Simulation summary

Hf<sub>2</sub>SnO<sub>2</sub> in I4/mmm, (112) facet by r²SCAN -> workfunction 3.62 eV
Mn<sub>2</sub>O(PO<sub>4</sub>) in C2/c by r2SCAN+U -> maximum local magnetic moment 4.17 Bohr magnetons, μ<sub>0M</sub> 0.00 T, magnetic energy difference ΔE = E<sub>other</sub> − E<sub>FM</sub> (lowest-energy other order) -20 meV per magnetic atom
Sr<sub>8</sub>CaAu<sub>6</sub>O<sub>12</sub> in C2/m by r²SCAN -> magnetic moment per atom 0.00 μB per atom
CsAgFeCrV<sub>2</sub>O<sub>9</sub> in P2<sub>1</sub>/m by a learned potential, on a structure that the potential relaxed and DFT didn't -> V<sub>MLIP</sub> (MLIP-relaxed geometry, not DFT-relaxed) 15.30 A^3/atom, MLIP formation energy (MLIP-relaxed structure, no DFT relaxation) -2.050 eV/atom, MLP-predicted formation energy with respect to competing phases for a structure relaxed by the MLP only, without DFT 45 meV/atom